Computed values

DD-RSH-CAM predicts that a substitutional F impurity at the O site (FO) in monoclinic ZrO₂ (Wyckoff position 4e, coordinated by 3 Zr and 1 O at an average distance of 2.21 Å) has a distance from the F atom to its nearest neighbour, Zr (charge +1) of 2.17 Å, a displacement of the F atom from the lattice site (charge +1) of 0.07 Å, a distance from the F atom to its nearest neighbour, Zr (charge 0) of 2.13 Å and a displacement of the F atom from the lattice site (charge 0) of 0.11 Å.